DFT results

* TlCaI3, Pb substituting for Tl (Pb_Tl) in a sheet, 1 out of 6: HSE electron affinity χ 2.8 eV
* Fe2WV, thin film exposing the (110) face, ca. 8 Å thick, outermost iron exchanged for ruthenium: WC density of states N(E) averaged over approximately EF ± 0.2 eV 0.799 states/eV per atom
* WMoRb2Br12 (R-3m): BEEF-vdW density of states N(E) averaged over approximately EF ± 0.4 eV 0.520 states/eV per atom, spin polarization near EF 75.88 %, largest local magnetic moment (spin contribution) 1.274 μB
* Be2Ge2PSb3 (C2): GGA-PBEsol G_VRH 41.58 GPa, VRH Young's modulus 102.5 GPa, highest Γ-point phonon frequency of the simulation cell 581.0 cm⁻¹, Voigt-Reuss-Hill Poisson ratio ν_VRH 0.233, polycrystalline longitudinal sound velocity 4.847 km/s, shear sound speed (polycrystalline) 2.860 km/s
* In2YKCl6 (R3): MS1 computed width of the largest electronic gap close to EF 3.991 eV, computed highest occupied to lowest unoccupied eigenvalue gap 3.991 eV
* PdRb2I2Br4 (I4/mmm): AM05 computed width of the largest electronic gap close to EF 0.371 eV, computed highest occupied to lowest unoccupied eigenvalue gap 0.371 eV
* SnCsS3(110) surface (P-1), slab thickness = 14.4 Å: HSE computed min. direct gap 3.019 eV; vs expt.: bulk SnCsS3 (triclinic, P-1): band gap = 2.44 eV
* SnZrS2Se2 (Cm), neutral Sn on the Zr site (Sn_Zr) (site 2 of 2), vs. pure elements, 24 atoms/cell: r²SCAN ΔEf 3.6 eV
* six-layer hexagonal barium ruthenium trioxide: DFT-LDA density of states N(E) averaged over approximately EF ± 0.4 eV 0.663 states/eV per atom
* Te₄O₉ (R-3), Au incorporated on the Te sublattice (6-fold site), 1-in-8 replacement: DFT-LDA net spin magnetic moment per cell 0.966 μB, largest local magnetic moment (spin contribution) 0.060 μB
* magnesium diiodide (P3m1), freestanding sheet, 2-layer stack: r²SCAN+D3(BJ) electron affinity χ 2.5 eV
* W2TaZrC4 (P21/m): r²SCAN density of states N(E) averaged over approximately EF ± 0.4 eV 0.236 states/eV per atom
* Ga7Fe5Sc (Imm2), neutral Fe on the Ga site (Fe_Ga) (next to 5 Fe, 5 Ga and 2 Sc), vs. pure elements, 26 atoms/cell: MACE-MPA-0 (machine-learned potential) ΔEf 0.4 eV
* cubic potassium fluorogermanate(111) surface, slab thickness = 14.2 Å: r²SCAN+rVV10 electron affinity χ 1.1 eV
* Ca2MgRh3 (P63/mmc), (10-10) surface, 14.2 Å film: vdW-DF3-opt1 density of states N(E) averaged over approximately EF ± 0.2 eV 0.899 states/eV per atom
* GaIn5Sb6 (P1), Sn substituting for In (Sn_In) (site 2 of 3), 1 out of 15: HSE (remark: doubtful: it includes the strain energy of another functional's geometry) ΔE_sub 0.7 eV
* AlWO4 (Pmmm): LAK density of states N(E) averaged over approximately EF ± 0.4 eV 0.184 states/eV per atom
* NiAs-type CuSn, Sc substituting for Sn (Sc_Sn), 1 out of 16: GGA-PBEsol density of states N(E) averaged over approximately EF ± 0.4 eV 0.357 states/eV per atom
* CaSr2BN3(110) surface (P4/mmm), slab thickness = 13.0 Å: DFT-LDA ionization energy 2.9 eV
* Sc3BSn (R-3m), Sb substituting for Sn (Sb_Sn), 1 out of 7: HSE computed highest occupied to lowest unoccupied eigenvalue gap 0.000 eV
* Ni3RhSi2(010) surface (Pmc21), slab thickness = 13.8 Å: HISS density of states N(E) averaged over approximately EF ± 0.2 eV 0.174 states/eV per atom
* WNbTa4P6 (Imm2), neutral Nb on the Ta site (Nb_Ta) (site 2 of 4), 36-atom host supercell: optPBE-vdW density of states N(E) averaged over approximately EF ± 0.4 eV 0.246 states/eV per atom
* AuKRbAs(110) surface (Ama2), slab thickness = 9.7 Å: GGA-PBEsol mean nearest-neighbour distance 2.862 Å, distance between the top and bottom atomic planes of the slab 8.193 Å, minimum distance between any two atoms 2.461 Å
* SrSiAs2O8 (C2/m): SevenNet-l3i5+D3(BJ) (machine-learned potential) compression modulus 74 GPa
* TiZrAs, thin film exposing the (100) face, ca. 8 Å thick, outermost titanium exchanged for tantalum: GGA-PBEsol electron work function 4.0 eV
* Al5Ni2PtCo2(110) surface (P4/mmm), slab thickness = 6.0 Å: r²SCAN computed bandgap energy 0.0 eV
* CdKAs (P4/nmm): r²SCAN volume per atom 28 Å³ per atom
* Co4SiGe (Pmc21), neutral Ge on the Co site (Ge_Co) (next to 8 Co, 2 Ge and 3 Si), 24-atom host supercell: GGA-PBEsol density of states N(E) averaged over approximately EF ± 0.4 eV 0.894 states/eV per atom, spin polarization near EF -14.21 %, net spin magnetic moment per cell 4.567 μB, largest local magnetic moment (spin contribution) 0.737 μB
* Ni8Sb (I4/mmm), neutral Ni vacancy (next to 11 Ni and 1 Sb), 27-atom cell, Ni-rich: DFT-LDA (remark: doubtful: it includes the strain energy of another functional's geometry) ΔEf 1.7 eV
* RuMo5Nb6(001) surface (Immm), slab thickness = 20.3 Å: r²SCAN density of states N(E) averaged over approximately EF ± 0.2 eV 0.665 states/eV per atom
* Rh2SrSiGe (P4/nmm): PET-OMat-S (machine-learned potential) (remark: without LO-TO splitting) highest Γ-point phonon frequency 343 cm⁻¹
* Zn2MgSrGe2(11-20) surface (P-3m1), slab thickness = 8.6 Å: HSE (remark: doubtful: it includes the strain energy of another functional's geometry) γ_surf 0.6 J m-2